Computed values

1. Cd4SSeTe2 [Pm], (001) biaxial strain, ε = -2.4%: PBEsol unit-cell edge length a 7.035 Å, unit-cell edge length b 4.295 Å, c lattice constant 7.824 Å, theoretical density 5.730 g cm⁻³, mean NN distance 2.611 Å, min. Cd–1NN distance 2.507 Å
2. Ba2ZrSnO6 [P4/mmm], (001) biaxial strain, ε = +1%: PET-OMat-S+D3(BJ) (machine-learned potential) (remark: without LO-TO splitting) top zone-centre optical mode 704 cm⁻¹